Simulation summary

Formula, Space group, Case, Theory, Result
GaAl2As3, I-4m2, -1% uniaxial strain along [001], r²SCAN, "energy relative to the unstrained cell 0.598 meV/atom; uniaxial stress, positive in tension -0.813 GPa"
IrPtSn4, P4/mmm, -0.8% biaxial strain in the (001) plane, r²SCAN, "energy relative to the unstrained cell 0.720 meV/atom; mean in-plane stress, positive in tension -0.922 GPa"
Mg5SeTe4, I-4m2, -2% biaxial strain in the (001) plane, r²SCAN, "energy relative to the unstrained cell 3.304 meV/atom; mean in-plane stress, positive in tension -0.842 GPa"
ordered HgSe0.5Te0.5, R3m, "+4.5% biaxial strain in the (11-20) plane, other dimensions held", Stillinger-Weber (force field), "energy relative to the unstrained cell 38.17 meV/atom; mean in-plane stress, positive in tension 4.067 GPa"
CsAuF6, R-3m, -1% biaxial strain in the (0001) plane, r²SCAN, "energy relative to the unstrained cell 0.504 meV/atom; mean in-plane stress, positive in tension -0.453 GPa"
ZnInAsSe, R3m, +0.5% biaxial strain in the (0001) plane, MACE-MPA-0 (machine-learned potential), "energy relative to the unstrained cell 0.446 meV/atom; mean in-plane stress, positive in tension 0.529 GPa"
KNa2P, Pmmn, "+1.5% biaxial strain in the (001) plane, other dimensions held", r²SCAN, "energy relative to the unstrained cell 1.895 meV/atom; mean in-plane stress, positive in tension 0.700 GPa"
Al2As6Ga5Sb, R3m, +3% uniaxial strain along [11-20], PBEsol, "energy relative to the unstrained cell 6.115 meV/atom; uniaxial stress, positive in tension 2.793 GPa"